| compound | symmetry | system | theory | remark | substitution energy E_sub [eV] |
|---|---|---|---|---|---|
| TiAu4 | C2/m, no. 12 | Ru at the Ti position, 1 out of 6 | HSE06 | doubtful | 2.11 |
| Au5Ag | P4/mmm | Cu substituting for Ag, 1 in 4 | optPBE-vdW | - | 0.19 |
| TaNbW2Se8 | P3m1, no. 156 | Mo at the W position (site 2 of 2), 1 out of 8 | rVV10 | - | -0.43 |
| beta-MoSi2 | P6222 | Rh substituting for Si, 1 in 18 | PET-OMAD-S (machine-learned potential) | - | 0.58 |
| La2Pt4AlSi3 | C222, no. 21 | Pb at the Si position (4-fold site), 1 out of 9 | r2SCAN+rVV10 | doubtful: it includes the strain energy of another functional's geometry | 1.37 |
| AgCuHgGeS4 | I-4 | Pt substituting for Cu, 1 in 4 | HSE06 | doubtful | 1.96 |
| stibnite (antimony sulfide) | - | Pt at the Sb position (3-fold site), 1 out of 16 | LDA | doubtful: it includes the strain energy of another functional's geometry | 0.81 |
| Th3P4-type zirconium(IV) nitride | - | F at the N position, 1 out of 16 | GGA-PBEsol | - | -0.94 |